When Mg3Zn3S4Se2 (P3m1) (+2% uniaxial strain along [1-100]) is calculated with DFT (PBEsol), the volume is 22.1 Å³/atom.
When CrAu2Ni (I-4m2) is calculated with DFT-LDA (remark: doubtful: it includes the strain energy of another functional's geometry), the formation energy is 0.20 eV/atom.
We ran HISS on TiMoWO$_{9}$ (No. 99) and found that its calculated band gap is 0.00 eV.
We ran PET-OMat-S (machine-learned potential) on Sc$_{3}$Pt$_{4}$Zn$_{2}$ (No. 12) (remark: without LO-TO splitting) and found that its highest zone-center phonon frequency is 259 cm-1.
When HfZrTi$_{2}$Nb$_{4}$Ge$_{4}$ (No. 38) (-1% uniaxial strain along [100]) is calculated with MACE-MPA-0 (machine-learned potential), the volume is 17.8 Å³/atom.
We ran DFT (PBEsol) on IrCoGa2 (P4/mmm) and found that its volume is 12.6 Å³/atom.
When In$_{5}$GaSb$_{6}$ (No. 21) (+1% biaxial strain in the (010) plane) is calculated with rMS-RPBEl, the energy relative to the unstrained cell is 1.125 meV/atom and the mean in-plane stress, positive in tension is 0.590 GPa.
When Sc3Ag3Te2Se4 (C2/m) (+1.12% shear strain between [001] and [010]) is calculated with PET-OMat-S (machine-learned potential), the energy relative to the unstrained cell is 0.090 meV/atom and the shear stress is 0.106 GPa.
We ran DFT (r2SCAN) on HfZr (No. 187) (+1% biaxial strain in the (0001) plane) and found that its calculated band gap is 0.00 eV.
We ran MACE-MPA-0 (machine-learned potential) on TaHf$_{7}$N$_{4}$ (No. 156) and found that its formation energy is -1.24 eV/atom.
We ran GW (G₀W₀@PBE) on Sr$_{3}$Bi$_{2}$O$_{8}$ (No. 166) (on the lattice of Sr3V2O8) and found that its calculated smallest direct gap is 3.134 eV.
When BaZnGeS$_{4}$ (No. 11) is calculated with PET-OMAD-S (machine-learned potential) (remark: without LO-TO splitting), the highest zone-center phonon frequency is 421 cm-1.